Calculated properties

HSE06 on r²SCAN geometries gives V on Si's site at the 90° Shockley partial in silicon [Fd-3m] (Burgers vector 1/6⟨112⟩, line along ⟨110⟩, glide plane (111), core structure: glide set, with the double-period reconstruction, one defect per 15.4 Å of line) (remark: the same calculation in r2SCAN missed its lab check) a binding energy to the dislocation in charge state -1 (positive = attractive) of 0.99 eV and a binding energy to the dislocation in charge state 0 (positive = attractive) of 1.06 eV. RPBE on PBEsol geometries predicts that Ru on Cu's site at the 1/2⟨110⟩ 60° dislocation in copper [Fm-3m] (1/2⟨110⟩(111) slip system, dislocation line along ⟨110⟩, one defect every 7.6 Å along the dislocation) (remark: the same calculation in r2SCAN missed its lab check) has a binding energy to the dislocation (positive = attractive) of 0.03 eV. r²SCAN predicts that B on C's site at the Si core of the basal 30° Shockley partial in silicon carbide [P63mc] (4H polytype, Burgers vector 1/3⟨1-100⟩, line along ⟨11-20⟩, glide plane (0001), core structure: glide set, with its core atoms paired along the line, one defect per 12.3 Å of line) (remark: this method missed its lab check in Si) has a segregation energy to the dislocation with EF at VBM + 0.44 eV, sign chosen so that positive means attraction of 1.60 eV and a segregation energy to the dislocation with EF at VBM + 2.44 eV, sign chosen so that positive means attraction of 0.53 eV. HSE06 on r²SCAN geometries gives interstitial Cu at the 90° Shockley partial in germanium [Fd-3m] (Burgers vector 1/6⟨112⟩, line along ⟨110⟩, glide plane (111), core structure: glide set, with the double-period reconstruction, one defect per 16.1 Å of line) (remark: the same calculation in r2SCAN missed its lab check in Si; an electronic state is unsure) a segregation energy to the dislocation with EF at VBM + 0.04 eV, sign chosen so that positive means attraction of 0.49 eV and a segregation energy to the dislocation with EF at VBM + 0.61 eV, sign chosen so that positive means attraction of 0.95 eV.